DFT results

When the transition state of the gas-phase ligand exchange WH2(O)F2 + BH3 → WH3(O)F + BH2F (singlet path, step 2 of 2) is calculated with ωB97X-D3(BJ), the W-F distance (bond that the reaction breaks) is 2.15 Å, the W-F Mayer bond order (bond that the reaction breaks) is 0.34, the B-H distance (bond that the reaction breaks) is 1.34 Å, the B-H Mayer bond order (bond that the reaction breaks) is 0.50, the W-H distance (bond that the reaction forms) is 1.84 Å and the W-H Mayer bond order (bond that the reaction forms) is 0.45.

We ran ωB97X-D3(BJ) on the transition state for gas-phase ligand exchange between WOF4 and SiH2I2 to give WOF3I and SiH2FI (singlet path) and found that its W-F distance (breaking bond) is 2.22 Å, its W-F Mayer bond order (breaking bond) is 0.27, its Si-I distance (breaking bond) is 2.72 Å, its Si-I Mayer bond order (breaking bond) is 0.62, its W-I distance (forming bond) is 2.73 Å and its W-I Mayer bond order (forming bond) is 0.74.

We ran ωB97X-D3(BJ) on the transition state of the gas-phase protolysis W(NH2)2F4 + NH3 → W(NH2)3F3 + HF (singlet path) and found that its W-F distance (breaking bond) is 2.58 Å, its W-F Mayer bond order (breaking bond) is 0.22, its H-N distance (breaking bond) is 1.51 Å, its H-N Mayer bond order (breaking bond) is 0.22, its W-N distance (forming bond) is 2.09 Å and its W-N Mayer bond order (forming bond) is 0.86.

We ran ωB97X-D3(BJ) on the post-reactive complex for WH2F4 + SiH4 → WH3F3 + SiH3F (ligand exchange, gas phase) (singlet) and found that its W-F distance (bond that the reaction breaks) is 2.37 Å, its W-F Mayer bond order (bond that the reaction breaks) is 0.14, its Si-H distance (bond that the reaction breaks) is 4.28 Å, its Si-H Mayer bond order (bond that the reaction breaks) is 0.00, its W-H distance (bond that the reaction forms) is 1.70 Å and its W-H Mayer bond order (bond that the reaction forms) is 0.86.

When a ligand-exchange intermediate for WHF5(g) + AlH3(g) → WH2F4(g) + AlH2F(g) (singlet, with both the old and the new bonds) is calculated with ωB97X-D3(BJ), the W-F distance (bond that the reaction breaks) is 2.12 Å, the W-F Mayer bond order (bond that the reaction breaks) is 0.39, the Al-H distance (bond that the reaction breaks) is 1.82 Å, the Al-H Mayer bond order (bond that the reaction breaks) is 0.27, the W-H distance (bond that the reaction forms) is 1.79 Å and the W-H Mayer bond order (bond that the reaction forms) is 0.62.

When WH3F3 + AlH3 → WH4F2 + AlH2F (gas-phase ligand exchange) is calculated with ωB97X-D3(BJ), the W-F distance (reacting bond in the first reactant) is 1.82 Å, the W-F Mayer bond order (reacting bond in the first reactant) is 1.13, the Hirshfeld charge on the W in the first reactant is 0.69 e, the Al-H distance (reacting bond in the second reactant) is 1.59 Å, the Al-H Mayer bond order (reacting bond in the second reactant) is 0.95 and the Hirshfeld charge on the Al in the second reactant is 0.49 e.